Task: estimate the PBEsol on HSE06 geometries result for a pair made of Na substituting for Mg and Ti substituting for Mg in MgO (Fm-3m) (charge 0, spin 1/2, about Cs symmetry, nucleus: O with 5 Mg at 2.11 to 2.13 Å and 1 Ti at 2.12 Å, 2.12 Å from the atom with the most spin).
Answer: ¹⁷O Fermi contact term 1.89 MHz, ¹⁷O anisotropic HFCC A$_{aniso}$ (A∥ = A$_{iso}$ + 2A_aniso) -3.61 MHz, oxygen-17 quadrupole coupling constant (QCC) -0.71 MHz and Voronoi spin population of the atom 0.027 electrons

Q: What does PBEsol on HSE06 geometries give for a pair made of B substituting for Si and Y substituting for Hf in zircon-type HfSiO$_4$ (charge -1, spin 1/2, about Cs symmetry, nucleus: O with 1 Si at 1.63 Å and 2 Hf at 2.12 to 2.24 Å, 4.56 Å from the atom with the most spin, mean of 2 alike)?
A: The ¹⁷O Fermi contact term is -1.99 MHz, the ¹⁷O anisotropic HFCC A$_{aniso}$ (A∥ = A$_{iso}$ + 2A_aniso) is -3.65 MHz and the Voronoi spin population of the atom is 0.022 electrons.

Task: estimate the DD-PBE0 on HSE06 geometries result for Co substituting for Hf in ordered Hf$_{0.5}$Zr$_{0.5}$O$_2$ (Pc) (polar orthorhombic phase, Hf and Zr in alternate (001) planes, charge -3, spin 1, about C1 symmetry, nucleus: O with 2 Zr at 1.97 to 2.04 Å, 1 Co at 2.02 Å and 1 Hf at 2.88 Å, 2.02 Å from the atom with the most spin).
Answer: ¹⁷O Fermi contact term -11.2 MHz, ¹⁷O anisotropic HFCC A$_{aniso}$ (A∥ = A$_{iso}$ + 2A_aniso) -2.24 MHz and Voronoi spin population of the atom 0.007 electrons

Q: What does PBEsol on HSE06 geometries give for Hg on Al's site in alpha-Al2O3 (R-3c) (charge +2, spin 1/2, about C1 symmetry, nucleus: O with 3 Al at 1.84 to 1.96 Å and 1 Hg at 2.10 Å, 4.22 Å from the atom with the most spin)?
A: The ¹⁷O Fermi contact term is -27.6 MHz, the ¹⁷O anisotropic HFCC A$_{aniso}$ (A∥ = A$_{iso}$ + 2A_aniso) is -37.9 MHz, the oxygen-17 quadrupole coupling constant (QCC) is -5.20 MHz and the Voronoi spin population of the atom is 0.225 electrons.